{"formula": "spinel CdAl2O4", "sg": "Fd-3m", "case": "-1.6% uniaxial strain along [001]", "xc": "DFT-LDA", "remark": "doubtful", "hole conductivity effective mass (directional harmonic mean) [mₑ]": 0.725}
{"formula": "Tl2SnPbI6", "sg": "P4/m", "xc": "optB88-vdW", "hole conductivity effective mass (directional harmonic mean) [mₑ]": 0.207}